Calculated properties

| Compound | Theory | Remark | Rigid work of separation [J/m²] | Interlayer distance [angstrom] | Work function Φ of the contact [eV] | Vacuum level shift on adding the 2D layer [eV] |
|---|---|---|---|---|---|---|
| monolayer WSi2N4 supported on Cd(0001) | r2SCAN+rVV10 | - | 0.396 | 3.36 | 3.92 | -0.585 |
| monolayer WS2 on Zr(0001) | r2SCAN+rVV10 | the sheet didn't stay whole | 2.61 | 1.84 | 4.42 | 0.0819 |